Calculated properties

Task: estimate the DFT-LDA result for the (101) surface plane of tetragonal CsMn<sub>2</sub>P<sub>2</sub> (space group #139) (11.1-Å-thick slab) (remark: doubtful: it includes the strain energy of another functional's geometry).
Answer: specific surface energy 1.12 J m-2

Task: estimate the GGA-PBE result for the (11-20) surface plane of trigonal MnFeNi (space group #156) (6.1-Å-thick slab) (remark: doubtful: it includes the strain energy of another functional's geometry).
Answer: specific surface energy 2.87 J m-2

Task: estimate the r²SCAN result for the (010) surface plane of monoclinic Ni<sub>3</sub>Al<sub>2</sub>Sb<sub>2</sub> (space group #8) (5.9-Å-thick slab) (remark: doubtful: it includes the strain energy of another functional's geometry).
Answer: specific surface energy 1.26 J m-2

Task: estimate the MACE-MPA-0 (machine-learned potential) result for the (001) surface of rock-salt ThN (space group Fm-3m) (12.8 Å film).
Answer: specific surface energy 1.04 J m-2

Q: What does WC give for the (001) surface of C54 TiSi2 (space group Fddd) (4.3 Å film) (remark: doubtful: it includes the strain energy of another functional's geometry)?
A: The specific surface energy is 2.00 J m-2.

Task: estimate the GGA-PBEsol result for the (010) surface plane of orthorhombic PtSi (7.2-Å-thick slab).
Answer: specific surface energy 1.72 J m-2

Q: What does GGA-PBE give for the (11-20) surface plane of rhombohedral AuFeSe<sub>2</sub> (space group #160) (4.1-Å-thick slab)?
A: The specific surface energy is 0.14 J m-2.

Q: What does GGA-PBEsol give for the (10-10) surface plane of rhombohedral TiTaC<sub>2</sub> (space group #166) (3.6-Å-thick slab)?
A: The specific surface energy is 3.27 J m-2.

Task: estimate the GGA-PBEsol result for the (0001) surface of hcp Cd (space group P63/mmc) (10.6 Å film).
Answer: specific surface energy 0.36 J m-2
Experiment gives Cd (phase not stated) a mean surface energy of 0.675 J/m² (563 to 573 K).

Task: estimate the GGA-PBE result for the (010) surface of NbMo (space group Cmmm) (9.1 Å film) (remark: doubtful: it includes the strain energy of another functional's geometry).
Answer: specific surface energy 2.51 J m-2

Task: estimate the r²SCAN result for the (010) surface plane of orthorhombic HfO<sub>2</sub> (space group #29) (5.0-Å-thick slab).
Answer: specific surface energy 1.95 J m-2

Task: estimate the PW91 result for the (001) surface plane of cubic K<sub>3</sub>SbS<sub>4</sub> (space group #217) (11.5-Å-thick slab) (remark: doubtful: it includes the strain energy of another functional's geometry).
Answer: specific surface energy 0.27 J m-2